Calculated properties

r2SCAN+rVV10 gives coherently strained Fe on Cu(110) (1 ML film) a work function of 3.90 eV, a shortest distance from the first layer to substrate Cu of 2.47 Å, a Bader charge per atom of the first layer of 0.28 e, a magnitude of the top layer's Hirshfeld spin moment per atom of 3.24 μB and a top layer's d-band centre relative to the Fermi level of -1.62 eV.
a collision-limit estimate on ωB97M-V//PBE0-D3(BJ) gives the gas-phase reaction ZrF4(C2H4) → ZrF4 + C2H4 (remark: not checked against measurements) a log10 of an upper bound on the high-pressure rate constant in s⁻¹ (200 °C) of 12.8.
r2SCAN predicts that Hf on C's site in C (Fd-3m) (net spin 1 μB at charge +1 and 0 μB at charge 0) (remark: such values missed their lab check) has an emission width at 0 K (electron capture at charge +1) of 0.23 eV.
PBE0-D3(BJ)//ωB97X-D3(BJ) gives gaseous CuCp(thf) (name: (cyclopentadienyl)(tetrahydrofuran)copper) (remark: not checked against measurements) a vertical ionization energy of 6.80 eV.
r2SCAN+rVV10 predicts that polar orthorhombic (Pca21) ZrO2 with Mn on 6.25% of the cation sites and compensating vacancies on 3.12% of the O sites (stress-free, one quasi-random Zr30Mn2O62 cell, uniform polarization reversal with the polar and spacer layers swapping roles) (remark: not checked against measurements) has a switching barrier of 48.3 meV per formula unit, an energy of the reversed state relative to the start, with the dopants left in place of 38.9 meV per formula unit and a spontaneous polarization (half the charge switched along c) of 47.6 μC/cm².
r2SCAN predicts that regular O atom near the a-Al2O3/a-InGa3Zn2O8 interface (4.0 Å into the amorphous InGa3Zn2O8 from interface 1, total charge +1, reaction: O-H → H on another O, sought towards the channel's middle) (remark: one path at one site in one model; the products have a lower arrangement; not checked against measurements) has a reverse barrier of 0.42 eV and a reaction energy (final less initial state) of -0.38 eV.
RPBE//rev-vdW-DF2 predicts that the dissociation of adsorbed MoOF2 into adsorbed MoF2 and O on Mo(110) (remark: the saddle has no imaginary mode on a rigid slab; the barrier may be too low, as DFT didn't follow the whole path) has an activation barrier from the adsorbed reactant of 0.23 eV.
r2SCAN molecular dynamics gives one impact of a neutral 25 eV Ar atom on amorphous SiO2 with 4.1 Si-CH3 per nm² (incident along the normal, aimed at a point 0.1 Å from the highest Si atom, on a line that passes 1.28 Å from H 1.7 Å above the top and 1.40 Å from C 0.8 Å above the top, slab at 0 K, depths below the host's highest atom, negative above it) (remark: the total energy wasn't well conserved; one trajectory, not a mean; a learned potential made the glass) a gain in potential energy (at 37.2 fs) of 13.15 eV, a gain in potential energy (at 54.2 fs) of 11.79 eV, a gain in potential energy (at 70.6 fs) of 11.29 eV, a gain in potential energy (at 85.6 fs) of 11.70 eV, a gain in potential energy (at 116 fs) of 12.51 eV and a gain in potential energy (at 130.8 fs) of 10.46 eV.
harmonic transition-state theory on RPBE//rev-vdW-DF2 gives the reaction Al(CH3CH(CH2)CH3)3* → Al(CH3CH(CH2)CH3)2* + CH3CH(CH2)CH3* on Al-terminated θ-CuAl2(001) precovered with 1.6 CH3CH(CH2)CH3 per nm² (1.83 nm² cell) (remark: the layer rearranges into a lower form than its reference; an adsorbed state may be short-lived; it may split as it lands; counts from the reactant's rearranged layer; the top may be too high, as its layer is in a higher form than the reactant's; no saddle, as the path falls straight to the products; may be too fast, as any rise to the separated fragments isn't counted; the reactant is unbound in this method, so this means little) a log10 of the forward rate constant in s⁻¹ (200 °C) of 7.6, a log10 of the forward rate constant in s⁻¹ (300 °C) of 8.4 and a log10 of the forward rate constant in s⁻¹ (400 °C) of 8.9.
r2SCAN gives Cl_{i} in palladium monosilicide (#62) (remark: not checked against measurements; a host atom left its site as it relaxed) a formation energy relative to that of Cl's most stable site (extreme Pd-rich limit, where a native defect costs no energy) of 2.68 eV, a formation energy relative to that of Cl's most stable site (extreme Si-rich limit, where a native defect costs no energy) of 1.36 eV and a formation energy relative to that of Cl's most stable site (chemical potentials midway between their two extremes) of 1.92 eV.
r2SCAN+rVV10//rev-vdW-DF2 predicts that decomposition of adsorbed Al(CH2CHCH2)(C2H5) to adsorbed Al(CH2CHCH2) and adsorbed C2H5 on Al/Ni-terminated NiAl(110) (remark: this method puts whole depositions too far uphill) has a reaction energy (each species adsorbed separately) of 0.58 eV.
r2SCAN gives an O atom (bonded to 3 In at 2.06 to 2.09 Å) in amorphous InGaZnO4 generated with a cooling rate of 3 K/ps (defect-free, melt-quenched sample 2) (remark: such values missed their lab check; a learned potential made the glass) a quadrupole coupling C_Q of ¹⁷O of 4.45 MHz and a field-gradient asymmetry η of 0.23.
r2SCAN+rVV10 on r2SCAN geometries predicts that Mg_i in amorphous Ta2O5 (electron chemical potential at midgap) (remark: not checked against measurements; a learned potential made the glass) has a most stable charge state of 2 e.
r2SCAN+rVV10 gives HF adsorbed on Ir(111), with a quarter layer of O in fcc hollows (2×2) (coverage 0.98 per nm², intact) (remark: at best metastable, as a reacted form is lower in r2SCAN+rVV10) a deformation energy of the surface of 0.04 eV, a deformation energy of the adsorbate of 0.01 eV, an interaction energy of the deformed adsorbate and surface of -0.44 eV, a nonlocal dispersion term of the adsorption energy of -0.12 eV, a zero-point energy change on adsorption of 0.06 eV and a highest harmonic wavenumber of the adsorbate of 3709 cm-1.
transition-state theory on optB88-vdW//r2SCAN+rVV10 predicts that pentakis(dimethylamido)tantalum adsorbed on a full inhibitor layer of aniline (bound by aniline → C6H6N* + ½ H2; 1.9 per nm²) on Ru (0001), bare (1.57 nm² supercell) (remark: not checked against measurements; with estimated vibrations) has a Arrhenius activation energy of molecular desorption (250 °C) of 1.12 eV, a log10 of the rate constant of molecular desorption in s⁻¹ (150 °C) of 6.3, a log10 of the rate constant of molecular desorption in s⁻¹ (250 °C) of 8.8 and a log10 of the rate constant of molecular desorption in s⁻¹ (350 °C) of 10.6.
harmonic transition-state theory on r2SCAN+rVV10//rev-vdW-DF2 gives the surface reaction CH3C(CH)O* + O* ⟶ CH3C(C)O* + OH* on the Cu(111) slab (remark: the same calculation in rev-vdW-DF2 missed its lab check on barriers) a log10 of the forward rate constant in s⁻¹ (200 °C, per site at unit coverages) of 0.2, a log10 of the forward rate constant in s⁻¹ (300 °C, per site at unit coverages) of 2.4, a log10 of the forward rate constant in s⁻¹ (400 °C, per site at unit coverages) of 4.0 and a log10 of the backward rate constant in s⁻¹ (300 °C, per site at unit coverages) of 4.3.
transition-state theory on rev-vdW-DF2//r2SCAN+rVV10 predicts that MoCl5 adsorbed on a full inhibitor layer of 1,2,4-triazole (bound by triazole + OH* → C2H2N3* + H2O; 2.7 per nm²) on amorphous Al2O3 with 7.2 OH per nm² (1.11 nm² cell) (remark: not checked against measurements; one patch of a glass that a learned potential made; the slab has a lower form; with estimated vibrations) has a Arrhenius activation energy of molecular desorption (400 °C) of 1.52 eV, a log10 of the rate constant of molecular desorption in s⁻¹ (250 °C) of 3.1, a log10 of the rate constant of molecular desorption in s⁻¹ (400 °C) of 6.4 and a log10 of the rate constant of molecular desorption in s⁻¹ (550 °C) of 8.5.
ωB97M-V//ωB97X-D3(BJ) predicts that gaseous TiF(NH3)⁻ (anion of: amminefluorotitanium) has a ground-state spin multiplicity of 3.
PBEsol predicts that tetragonal (P42/nmc) ZrO2 with N on 3.12% of the anion sites and compensating vacancies on 1.56% of the O sites (clamped to the polar phase's (111) plane at -2% biaxial strain, in its own lowest orientation, Zr32O61N2 cell) (remark: not checked against measurements; the tetragonal cell is distorted, and is tetragonal only on average) has a calculated band gap (counting any defect levels) of 3.55 eV.
LAK with a full core hole on r2SCAN geometries predicts that a hydroxyl's O at interstitial H (charge +1) in amorphous In-Ga oxide (In:Ga = 1:1) (remark: such values missed their lab check; a learned potential made the glass; some sites include a lasting rearrangement of the glass) has a shift of the onset of the O K-edge absorption (relative to the same atom without the defect, highest of 16 sites) of 2.72 eV, a scatter (1σ) of the shift of the onset of the O K-edge absorption (over 16 sites) of 0.37 eV, a shift of the onset of the O K-edge absorption (relative to the same atom without the defect, mean over the 3 sites where it's bonded to 2 In) of 2.14 eV, a shift of the onset of the O K-edge absorption (relative to the same atom without the defect, mean over the 5 sites where it's bonded to 2 In and 1 Ga) of 2.09 eV, a shift of the onset of the O K-edge absorption (relative to the same atom without the defect, mean over the 3 sites where it's bonded to 3 In) of 2.20 eV and a shift of the onset of the O K-edge absorption (relative to the same atom without the defect, mean over the 4 sites where it's bonded to 1 In and 1 Ga) of 1.70 eV.
transition-state theory on PBE0-D3(BJ) predicts that the gas-phase reaction CoCl2(tmeda) + SiH4 → CoHCl(tmeda) + SiH3Cl (tmeda: tetramethylethylenediamine) (remark: not checked against measurements; oxidative addition wasn't searched) has a log10 of the rate per molecule in s⁻¹ under 100 Pa of the co-reactant (200 °C) of -9.2, a log10 of the rate per molecule in s⁻¹ under 100 Pa of the co-reactant (300 °C) of -7.3 and a log10 of the rate per molecule in s⁻¹ under 100 Pa of the co-reactant (400 °C) of -5.9.
PBEsol (partly with r2SCAN force constants) + T-matrix and Boltzmann transport gives Mg_{Si} in zinc blende Ge0.5Si0.5 (#216) (ordered structure, -2 charge state, defect concentration 1×10²⁰ cm⁻³, electron-phonon scattering neglected) (remark: the same calculation in r2SCAN missed its lab check on dopants that give free carriers; the change in the bonds probably reaches beyond the atoms calculated; the real, disordered material conducts heat much less well) a mean phonon-defect scattering rate from the force-constant change alone (0.5 THz) of 0.050 ns⁻¹, a mean phonon-defect scattering rate from the force-constant change alone (1 THz) of 0.97 ns⁻¹, a mean phonon-defect scattering rate from the force-constant change alone (1.5 THz) of 10 ns⁻¹, a mean phonon-defect scattering rate from the force-constant change alone (2 THz) of 180 ns⁻¹, a mean phonon-defect scattering rate from the force-constant change alone (3 THz) of 91 ns⁻¹ and a mean phonon-defect scattering rate from the force-constant change alone (4 THz) of 73 ns⁻¹.
rev-vdW-DF2 gives Pd on Mo's site in free-standing monolayer 2H-MoSe2 (remark: such values missed their lab check) a transition level above valence band (-1/-2) of 1.90 eV, a transition level below conduction band (-1/-2) of -0.41 eV and a transition level relative to the vacuum level (-1/-2) of -3.63 eV.
ωB97X-D3(BJ) gives gaseous NiCl2(NMe3)⁺ (quartet, in loosely held pieces, cation of: dichloro(trimethylamine)nickel) a Hirshfeld charge on the Ni atom of 0.45 e, a least positive Hirshfeld charge on one Cl atom of -0.24 e, a most positive Hirshfeld charge on one Cl atom of -0.13 e, a Hirshfeld spin population on the Ni atom of 1.65, a lowest Hirshfeld spin population on one Cl atom of 0.11 and a highest Hirshfeld spin population on one Cl atom of 0.24.
PBE0-D3(BJ)//ωB97X-D3(BJ) predicts that the gas-phase dissociative ionization e⁻ + Y(tBu)Cl2 → Y(tBu)Cl + Cl⁺ + 2 e⁻ (remark: not checked against measurements) has a thermochemical threshold energy at 0 K of 18.28 eV.
LDA on r2SCAN+rVV10 geometries predicts that Y_Hf–V_O at the head-to-tail 90° (011) DW in o-HfO2 (Pca21) (a twin that exchanges b and c, by the operation (a,c,b), charge +1, defect at (0, 0, 0) and (0.25, -0.25, -0.25) of the non-polar parent's cell, 3-fold O site, one defect per 74 Å² of wall, wall moving with oxygen staying in its cation tetrahedron) (remark: not checked against measurements) has a barrier for the same area of wall without the defect of 0.088 eV.
PBEsol gives polar orthorhombic (Pca2_1) ZrO2, Al on 6.25% of cation sites, Ge on 3.12% of cation sites, compensating O vacancies on 1.56% of O sites (zero external stress, single Zr29Al2GeO63 SQS cell, concerted ferroelectric switching by O migration across the cation layers via Pbcm) (remark: not checked against measurements; the polar phase is strongly distorted) a switching barrier of 145.8 meV per formula unit, an energy of the reversed state relative to the start, with the dopants left in place of 16.0 meV per formula unit and a spontaneous polarization (half the charge switched along c) of 78.8 μC/cm².
PBEsol on r2SCAN geometries gives an interstitial Sn impurity in hydrogenated silicon nitride dielectric (amorphous SiN:H, [H] = 20 at.%) (energetically preferred site of each cell, arithmetic mean over cells) (remark: not checked against measurements; the glass is a bond-switching model; the guest binds to a flaw of the glass in some cells) a transition level above valence band (+2/0) of 1.39 eV.
ωB97M-V//ωB97X-D3(BJ) predicts that the gas-phase ion-pair formation e⁻ + B(tBu)Cl2 → B(tBu)Cl⁺ + Cl⁻ + e⁻ (remark: not checked against measurements) has a thermochemical threshold energy at 0 K of 7.98 eV.
HSE06 on r2SCAN geometries gives an In atom (neighbours O at 2.05, 2.07, 2.10, 2.13 and 2.32 Å; nearest metal In at 3.20 Å; 4.96 Å from the defect) at an O vacancy holding one H (charge 0; as H on metal; the missing O was bonded to 2 Ga and 1 Zn; nearest metals Ga at 1.7 Å, Ga at 1.8 Å, Zn at 2.0 Å, Ga at 3.5 Å and Zn at 3.6 Å) in a-In–Ga–Zn–O with cation ratio In:Ga:Zn = 1:3:2 (remark: a learned potential made the glass; this form is never the stable one in HSE06) a net s spin on the atom (in its PAW sphere) of 0.003 electrons, a net p spin on the atom (in its PAW sphere) of 0.003 electrons and a net d spin on the atom (in its PAW sphere) of 0.001 electrons.
TASK on r2SCAN+rVV10 geometries gives a short-circuited TiN(111)/HfO2(001)/TiN(111) capacitor with a polar Pca2_1 film and Ti-terminated electrodes (single-domain slab with 6 cation planes, rock-salt-structured TiN strained to match it, abrupt contacts, P = 0 for cubic fluorite) (remark: the same calculation in HSE06 missed its lab check; the film is so thin that its interfaces distort its middle) an electron barrier (interface that the polarization points away from) of 1.50 eV, an electron barrier (interface that the polarization points toward) of 1.58 eV, a hole barrier (interface that the polarization points away from) of 4.32 eV and a hole barrier (interface that the polarization points toward) of 4.24 eV.
PBEsol ΔSCF on HSE06 geometries predicts that a Si atom (bonded to 4 O at 1.56 to 1.73 Å; 4.8 Å into the amorphous Al2SiO5 from the interface at the N face (000-1) of GaN) in a stack of GaN(0001) with an overlayer of Al2SiO5 (remark: atoms' shifts narrowly missed their lab check; one small model of the interface; the frozen core made Si's shifts 12% too large in test molecules) has a core-level Si 2p binding-energy shift (relative to the mean line inside the amorphous Al2SiO5) of -0.12 eV, an initial-state part of the Si 2p shift (relative to the mean line inside the amorphous Al2SiO5) of -0.08 eV and a final-state (screening) part of the Si 2p shift (relative to the mean line inside the amorphous Al2SiO5) of -0.04 eV.